* Au3Rb4Br (space group Im-3m), gap: G0W0, wavelength: 589, thickness: 500: r2SCAN with spin-orbit coupling, by independent particles and with the shift to G0W0's gap, at long wavelengths n(0) (IPA, with SOC) 2.10, independent-particle birefringence in the long-wavelength limit including SOC 0.000